DFT results

- IrNiNb6 (#200): r2SCAN unscreened plasma energy of free electrons 2.90 eV, lowest plasmon 15.98 eV, plasmonic quality −ε1/ε2 at 633 nm 0.17, sunlight absorbed by an opaque piece 32 %, daylight through a 10 nm film 11 %, mean interband ε2 from 800 to 2500 nm 72
- Al3MnCa3Si2 (#189): r2SCAN unscreened plasma energy of free electrons 2.60 eV, least unscreened plasma energy over polarisations 2.37 eV, lowest plasmon 13.74 eV, sunlight absorbed by an opaque piece 49 %, daylight through a 10 nm film 21 %, width of hyperbolic range 0.00 eV
- BaLaAl2Ge2 (P-3m1): r2SCAN unscreened plasma energy of free electrons 3.13 eV, least unscreened plasma energy over polarisations 2.40 eV, lowest plasmon 12.19 eV, sunlight absorbed by an opaque piece 53 %, daylight through a 10 nm film 29 %, width of hyperbolic range 0.00 eV
- Al2CuIr2MnTi2 (#115): r2SCAN unscreened plasma energy of free electrons 3.23 eV, least unscreened plasma energy over polarisations 3.14 eV, lowest plasmon 19.36 eV, sunlight absorbed by an opaque piece 49 %, daylight through a 10 nm film 17 %, width of hyperbolic range 0.00 eV